Computed values

At the r²SCAN level, Sc3N (C2/m) shows a formation enthalpy of -1.08 eV/atom.